Task: estimate the harmonic transition-state theory on rev-vdW-DF2 result for the reaction Rh(cyclo[CCHCHCHCH])(CH2CHCHCH2)* → Rh(CH2CHCHCH2)* + cyclo[CCHCHCHCH]* on Rh(211) (remark: this method missed its lab check on barriers; no saddle, and the path may rise further).
Answer: log10(k<sub>1</sub>/s⁻¹), forward step, T = 200 °C 7.2, log10(k<sub>1</sub>/s⁻¹), forward step, T = 300 °C 8.2, log10(k<sub>1</sub>/s⁻¹), forward step, T = 400 °C 8.9 and log10 k<sub>b</sub> (s⁻¹ per site, unit coverages) at 300 °C 6.9

Task: estimate the harmonic transition-state theory on optB88-vdW//rev-vdW-DF2 result for the reaction MoBr4* + SiCl3* → MoBr3* + SiBrCl3* on Si-terminated tetragonal MoSi2(112) (remark: the same calculation in rev-vdW-DF2 missed its lab check on barriers; close to its periodic image, so may depend on the cell's size; further bonds break past the saddle).
Answer: log10 k<sub>fwd</sub> (s⁻¹ per site, unit coverages) at 200 °C -2.7, log10 k<sub>fwd</sub> (s⁻¹ per site, unit coverages) at 300 °C -0.1, log10 k<sub>fwd</sub> (s⁻¹ per site, unit coverages) at 400 °C 1.8 and log10 k<sub>b</sub> (s⁻¹ per site, unit coverages) at 300 °C -3.0

Task: estimate the harmonic transition-state theory on optB88-vdW//rev-vdW-DF2 result for the dissociation of adsorbed CH<sub>2</sub>C(CH)CH<sub>2</sub> into adsorbed CH<sub>2</sub>CCH<sub>2</sub> and CH on the Si-terminated (112) surface of tetragonal WSi<sub>2</sub> (remark: the same calculation in rev-vdW-DF2 missed its lab check on barriers; the barrier may be too low, as DFT didn't follow the whole path).
Answer: log10(k<sub>1</sub>/s⁻¹), forward step, T = 200 °C -1.5, log10(k<sub>1</sub>/s⁻¹), forward step, T = 300 °C 1.1 and log10(k<sub>1</sub>/s⁻¹), forward step, T = 400 °C 2.9

Q: What does harmonic transition-state theory on r²SCAN+rVV10//rev-vdW-DF2 give for CH<sub>3</sub>C(O)<sub>2</sub>CHC(CH)O* dissociation to CH<sub>3</sub>C(O)<sub>2</sub>CHC(C)O* + H* at the (10-11) surface of ruthenium (remark: the same calculation in rev-vdW-DF2 missed its lab check on barriers)?
A: The log10(k<sub>1</sub>/s⁻¹), forward step, T = 200 °C is 9.9, the log10(k<sub>1</sub>/s⁻¹), forward step, T = 300 °C is 10.5, the log10(k<sub>1</sub>/s⁻¹), forward step, T = 400 °C is 11.0 and the log10 k<sub>b</sub> (s⁻¹ per site, unit coverages) at 300 °C is 3.8.

Q: What does harmonic transition-state theory on RPBE//rev-vdW-DF2 give for SiH<sub>2</sub>CH<sub>3</sub>(ads) → CH<sub>3</sub>(ads) + SiH<sub>2</sub>(ads) on mixed-terminated (Co/Si) CoSi<sub>2</sub>(110)?
A: The log10(k<sub>1</sub>/s⁻¹), forward step, T = 200 °C is -1.5, the log10(k<sub>1</sub>/s⁻¹), forward step, T = 300 °C is 0.9, the log10(k<sub>1</sub>/s⁻¹), forward step, T = 400 °C is 2.7 and the log10 k<sub>b</sub> (s⁻¹ per site, unit coverages) at 300 °C is 4.7.

Task: estimate the harmonic transition-state theory on optB88-vdW//rev-vdW-DF2 result for Al(C<sub>2</sub>H<sub>5</sub>)<sub>3</sub>* → Al(C<sub>2</sub>H<sub>5</sub>)<sub>2</sub>* + C<sub>2</sub>H<sub>5</sub>* on the Al/Ni-terminated NiAl(110) surface with 12.8 preadsorbed Al atoms/nm² (slab cell with a surface area of 0.94 nm²) (remark: the same calculation in rev-vdW-DF2 missed its lab check on clean surfaces' barriers; an adsorbed state may be short-lived; no saddle, as the path falls straight to the products; may be too fast, as any rise to the separated fragments isn't counted).
Answer: log10(k<sub>1</sub>/s⁻¹), forward step, T = 200 °C 12.4, log10(k<sub>1</sub>/s⁻¹), forward step, T = 300 °C 12.4 and log10(k<sub>1</sub>/s⁻¹), forward step, T = 400 °C 12.4

Q: What does harmonic transition-state theory on RPBE//rev-vdW-DF2 give for the reaction Ta(NH)* → TaN* + H* on N-terminated ε-TaN(10-11)?
A: The log10(k<sub>1</sub>/s⁻¹), forward step, T = 200 °C is 4.3, the log10(k<sub>1</sub>/s⁻¹), forward step, T = 300 °C is 5.8, the log10(k<sub>1</sub>/s⁻¹), forward step, T = 400 °C is 6.8 and the log10 k<sub>b</sub> (s⁻¹ per site, unit coverages) at 300 °C is -1.5.

Q: What does harmonic transition-state theory on r²SCAN+rVV10//rev-vdW-DF2 give for CHCHCHCHCHC(ads) → CHCHCH(ads) + CHCHC(ads) on mixed-terminated (N/Ti) TiN(100) (remark: the same calculation in rev-vdW-DF2 missed its lab check on barriers; the saddle has no imaginary mode on a rigid slab)?
A: The log10(k<sub>1</sub>/s⁻¹), forward step, T = 200 °C is -6.6, the log10(k<sub>1</sub>/s⁻¹), forward step, T = 300 °C is -3.3, the log10(k<sub>1</sub>/s⁻¹), forward step, T = 400 °C is -0.9 and the log10 k<sub>b</sub> (s⁻¹ per site, unit coverages) at 300 °C is 5.7.

Q: What does harmonic transition-state theory on r²SCAN+rVV10//rev-vdW-DF2 give for the elementary step CH<sub>2</sub>CH* + * → CH<sub>2</sub>C* + H* on Mo<sub>3</sub>Si(110) with Si termination (remark: the same calculation in rev-vdW-DF2 missed its lab check on barriers)?
A: The log10(k<sub>1</sub>/s⁻¹), forward step, T = 200 °C is 6.6, the log10(k<sub>1</sub>/s⁻¹), forward step, T = 300 °C is 7.7, the log10(k<sub>1</sub>/s⁻¹), forward step, T = 400 °C is 8.6 and the log10 k<sub>b</sub> (s⁻¹ per site, unit coverages) at 300 °C is 9.9.

Task: estimate the harmonic transition-state theory on r²SCAN+rVV10//rev-vdW-DF2 result for breakdown of CH<sub>2</sub>CNCH<sub>2</sub> already adsorbed on Al-terminated θ-CuAl<sub>2</sub>(001) into co-products CH<sub>2</sub>N* and CH<sub>2</sub>C* (remark: the same calculation in rev-vdW-DF2 missed its lab check on barriers; the surface itself rearranges; the barrier may be too low, as DFT didn't follow the whole path).
Answer: log10(k<sub>1</sub>/s⁻¹), forward step, T = 200 °C 0.1, log10(k<sub>1</sub>/s⁻¹), forward step, T = 300 °C 2.7 and log10(k<sub>1</sub>/s⁻¹), forward step, T = 400 °C 4.5

Q: What does harmonic transition-state theory on RPBE//rev-vdW-DF2 give for Mo(NH)(CO)<sub>3</sub>* decomposition to MoN(CO)<sub>3</sub>* + H* over Mo/N-terminated β-Mo<sub>2</sub>N(001)?
A: The log10(k<sub>1</sub>/s⁻¹), forward step, T = 200 °C is -1.3, the log10(k<sub>1</sub>/s⁻¹), forward step, T = 300 °C is 1.3, the log10(k<sub>1</sub>/s⁻¹), forward step, T = 400 °C is 3.1 and the log10 k<sub>b</sub> (s⁻¹ per site, unit coverages) at 300 °C is 2.9.

Task: estimate the harmonic transition-state theory on r²SCAN+rVV10//rev-vdW-DF2 result for SiH<sub>4</sub>* → SiH<sub>3</sub>* + H* on Si-precovered Ni/Si-terminated NiSi(111) (2.6 Si/nm²) (slab cell with a surface area of 1.16 nm²) (remark: the same calculation in rev-vdW-DF2 missed its lab check on clean surfaces' barriers).
Answer: log10(k<sub>1</sub>/s⁻¹), forward step, T = 200 °C 8.3, log10(k<sub>1</sub>/s⁻¹), forward step, T = 300 °C 8.7, log10(k<sub>1</sub>/s⁻¹), forward step, T = 400 °C 9.0, log10 k<sub>b</sub> (s⁻¹ per site, unit coverages) at 300 °C 2.3 and log10 of the fraction of gas-phase collisions with the surface that lead to reaction at 300 °C -2.9

Q: What does harmonic transition-state theory on r²SCAN+rVV10//rev-vdW-DF2 give for the reaction MoCl* + H* → Mo* + HCl* on Mo(321) (remark: the same calculation in rev-vdW-DF2 missed its lab check on barriers; probably too high; only an estimate, as no saddle converged)?
A: The log10 k<sub>fwd</sub> (s⁻¹ per site, unit coverages) at 200 °C is -17.4, the log10 k<sub>fwd</sub> (s⁻¹ per site, unit coverages) at 300 °C is -11.8 and the log10 k<sub>fwd</sub> (s⁻¹ per site, unit coverages) at 400 °C is -7.8.

Q: What does harmonic transition-state theory on rev-vdW-DF2 give for the reaction Al(N(CH3)2)3* → Al(N(CH3)2)2* + N(CH3)2* on Al/Ir-terminated IrAl(110) (remark: this method missed its lab check on barriers)?
A: The log10(k<sub>1</sub>/s⁻¹), forward step, T = 200 °C is 3.8, the log10(k<sub>1</sub>/s⁻¹), forward step, T = 300 °C is 5.2, the log10(k<sub>1</sub>/s⁻¹), forward step, T = 400 °C is 6.3, the log10 k<sub>b</sub> (s⁻¹ per site, unit coverages) at 300 °C is 4.5 and the log10 of the fraction of gas-phase collisions with the surface that lead to reaction at 300 °C is 0.0.

Task: estimate the harmonic transition-state theory on r²SCAN+rVV10//rev-vdW-DF2 result for the elementary step WO((CH<sub>3</sub>)<sub>3</sub>CN)* → W((CH<sub>3</sub>)<sub>3</sub>CN)* + O* over W(110) (remark: the same calculation in rev-vdW-DF2 missed its lab check on barriers; the saddle has no imaginary mode on a rigid slab; the barrier may be too low, as DFT didn't follow the whole path).
Answer: log10(k<sub>1</sub>/s⁻¹), forward step, T = 200 °C 3.3, log10(k<sub>1</sub>/s⁻¹), forward step, T = 300 °C 4.8 and log10(k<sub>1</sub>/s⁻¹), forward step, T = 400 °C 5.9

Q: What does harmonic transition-state theory on r²SCAN+rVV10//rev-vdW-DF2 give for the reaction TiH(N(CH3)2)2Cl* → Ti(N(CH3)2)2Cl* + H* on Al-terminated Al3Ti(110) (remark: the same calculation in rev-vdW-DF2 missed its lab check on barriers; may include the slab's own magnetism)?
A: The log10(k<sub>1</sub>/s⁻¹), forward step, T = 200 °C is 6.3, the log10(k<sub>1</sub>/s⁻¹), forward step, T = 300 °C is 7.7, the log10(k<sub>1</sub>/s⁻¹), forward step, T = 400 °C is 8.6 and the log10 k<sub>b</sub> (s⁻¹ per site, unit coverages) at 300 °C is 8.8.